Simulation summary

formula; symmetry; method; result
Ca2Ag6Sn; C2/m; r2SCAN meta-GGA; worst-axis ρ0λ 28.7 ×10⁻¹⁶ Ω m²
TmAuSn; F-43m; r2SCAN meta-GGA; bulk modulus B 95 GPa
CaNiCuSi2; I-4m2, no. 119; r2SCAN meta-GGA; "EFG tensor eigenvalue Vzz for Ca -0.08 ×10²¹ V/m²; Ca-site field-gradient asymmetry parameter 0.00; size of the Ca NMR quadrupolar coupling CQ 0.077 MHz; highest Ca NQR frequency 0.017 MHz; EFG tensor eigenvalue Vzz for Ni -0.18 ×10²¹ V/m²; Ni-site field-gradient asymmetry parameter 0.00"
KTl2VCl5; Immm, no. 71; r2SCAN+U+rVV10; m*h,b 4.2 mₑ
AgAsOS; P2_1, no. 4; r2SCAN meta-GGA; "stiffness coefficient c11 49.8 GPa; stiffness coefficient c12 23.2 GPa; stiffness coefficient c13 18.4 GPa; stiffness coefficient c22 57.1 GPa; stiffness coefficient c23 12.1 GPa; stiffness coefficient c33 31.2 GPa"
orthorhombic EuNiO3 perovskite; -; r2SCAN+U; "orbital-resolved DOS at EF for Eu 5d (eV⁻¹ per Eu atom) 0.012; orbital-resolved DOS at EF for Eu 4f (eV⁻¹ per Eu atom) 0.36; orbital-resolved DOS at EF for Ni 3d (eV⁻¹ per Ni atom) 0.14; orbital-resolved DOS at EF for O 2p (eV⁻¹ per O atom) 0.12"
CsAgScCl6; C2, no. 5; r2SCAN+rVV10 shifted to the HSE06 gap; "index of refraction at 37° to the a-axis for a wavelength of 589 nm 1.59; principal index of refraction at λ = 589 nm with vibration direction 41° from c 2.01; refractive index along the b axis at 589 nm 2.19"
Sr2La4As3O2; I4/mmm, no. 139; r2SCAN+rVV10; "CIELAB lightness 57; a* coordinate in CIELAB color space 4; color parameter b* -11; CIELAB chroma C* 12"
Cd3AsIBr2; Pm, no. 6; r2SCAN+rVV10; conduction-band effective mass 0.18 mₑ
Li4TaN3; Ibca; r2SCAN meta-GGA; energy offset between the first and second valence bands 0.05 eV
LiOsO4; P2/c, no. 13; r2SCAN meta-GGA; "5d orbital population per Os atom (occupied states) 4.9; centroid of the occupied Os 5d PDOS (EF = 0) -6.69 eV; 2p orbital population per O atom (occupied states) 4.7; centroid of the occupied O 2p PDOS (EF = 0) -4.61 eV"
Ra4Ni3CoS8; Amm2, no. 38; r2SCAN meta-GGA; computed band-gap energy 0.00 eV
ordered Hf0.5Ti0.5As; P-6m2, no. 187; r2SCAN meta-GGA; worst-axis ρ0λ 40.7 ×10⁻¹⁶ Ω m²
TiPt9Cu2; P4/mmm, no. 123; r2SCAN meta-GGA; "Fermi-level density of states g(EF) in the presence of SOC 0.99 per eV per atom; cohesive energy with SOC 5.29 eV/atom"
NaGa(SO4)2; C2/m; r2SCAN meta-GGA; "4s orbital population per Ga atom (occupied states) 0.5; occupied Ga 4s band center relative to the valence band maximum -8.61 eV; 4p orbital population per Ga atom (occupied states) 0.9; occupied Ga 4p band center relative to the valence band maximum -6.77 eV; 3p orbital population per S atom (occupied states) 1.2; occupied S 3p band center relative to the valence band maximum -6.32 eV"
C8H6ClN3O; P-1, no. 2; r2SCAN+rVV10; energy offset between the first and second valence bands 0.16 eV
Y8PtIn2; C2/m, no. 12; r2SCAN meta-GGA; "5p orbital population per In atom (occupied states) 2.6; centroid of the occupied In 5p PDOS (EF = 0) -1.74 eV"
Hf8MnPd3; P4/mmm, no. 123; r2SCAN meta-GGA; N(EF) 0.69 per eV per atom
BaCa3Pd8; P3m1; r2SCAN meta-GGA; worst-axis ρ0λ 55.5 ×10⁻¹⁶ Ω m²
CsGaSn2F8; P-1; r2SCAN+SOC; "spin-orbit-induced spin splitting in the valence band 0.00 meV; valence-band spin-splitting coefficient α 0.00 eV Å; CB spin splitting 0.00 meV; conduction-band spin-splitting constant α 0.00 eV Å"
SrTi2O5; Cmcm, no. 63; r2SCAN meta-GGA; bulk modulus 127 GPa
Y5RuRh2; Pbam, no. 55; r2SCAN meta-GGA; "Bader partial charge averaged over Y sites 1.45 e; Bader partial charge averaged over Ru sites -2.66 e; Bader partial charge averaged over Rh sites -2.29 e"
AuSc4TeSe2; P2/m, no. 10; r2SCAN meta-GGA; "reflectance dip wavelength 410 nm; dip reflectivity R_dip 22 %"
AgSe; Cmcm, no. 63; r2SCAN+rVV10; "distance between nearest selenium atoms 2.35 Å; nearest-neighbour Ag–Se distance 2.51 Å"
CsCl-type TiCo; -; r2SCAN meta-GGA; "volume magnetization μ0M 0.39 T; Fermi-level spin polarization 66 %"
Sr2MgAu2Zn; Ibam, no. 72; r2SCAN meta-GGA; "bare intraband plasma frequency ħω_p 4.35 eV; minimum unscreened ħω_p over polarizations 2.89 eV; lowest plasmon excitation energy 4.04 eV; transparency bandwidth above the plasmon resonance 0.00 eV; plasmonic FOM (−Re ε/Im ε) at 633 nm 0.47; αs (opaque sample) 34 %"
C7H11NO7; P21; r2SCAN+rVV10; "Bader partial charge averaged over C sites 0.84 e; Bader partial charge averaged over H sites 0.36 e; Bader partial charge averaged over O sites -1.24 e; Bader partial charge averaged over N sites -1.17 e"
Pd2Pt5Al; Pbam, no. 55; r2SCAN meta-GGA; "imaginary dielectric function ε2 (interband only) at 3 eV 12; imaginary dielectric function ε2 (interband only) at 5 eV 5.0"
SrAlSb; Pnma, no. 62; r2SCAN+rVV10; "3p orbital population per Al atom (occupied states) 2.2; 5s orbital population per Sb atom (occupied states) 1.6; centroid of the occupied Sb 5s PDOS (EF = 0) -9.66 eV; 5p orbital population per Sb atom (occupied states) 4.3; centroid of the occupied Sb 5p PDOS (EF = 0) -2.55 eV"
Sr4Pd3Pt; Pmm2, no. 25; r2SCAN meta-GGA; "imaginary dielectric function ε2 (interband only) at 3 eV 8.9; imaginary dielectric function ε2 (interband only) at 5 eV 4.6"
YGa2Sn2; Cmcm, no. 63; r2SCAN meta-GGA; "distance between nearest gallium atoms 2.63 Å; nearest-neighbour Ga–Sn distance 2.96 Å; nearest-neighbour Y–Ga distance 3.08 Å; distance between nearest tin atoms 3.27 Å"
zinc-blende beryllia; -; r2SCAN meta-GGA; "stiffness coefficient c11 364 GPa; stiffness coefficient c12 156 GPa; stiffness coefficient c44 227 GPa"